crystal; symmetry; case; theory; ballistic-limit conductance per cross-sectional area, current crossing the (0001) plane [×10¹⁵ S/m²]; ballistic-limit conductance per cross-sectional area, current crossing the (10-10) plane [×10¹⁵ S/m²]; ballistic-limit conductance per cross-sectional area, current crossing the (11-20) plane [×10¹⁵ S/m²]; ballistic-limit conductance per cross-sectional area, current crossing the (10-11) plane [×10¹⁵ S/m²]
LuIr3B2; P6/mmm; at the r2SCAN equilibrium geometry; PBEsol; 0.692; 0.337; 0.339; 0.627